Crystal, Space group, Theory, Shear modulus [GPa], E-modulus [GPa]
CuGa₂Si₄O₁₂, "P2₁, #4", r2SCAN+U+rVV10, 36, 91